| Crystal | Symmetry | System | Theory | Magnetic moment [μB/atom] |
|---|---|---|---|---|
| cubic NbNi₄Sn | F4̄3m, #216 | on the lattice of ZrNi4Sn | r²SCAN | 0.2 |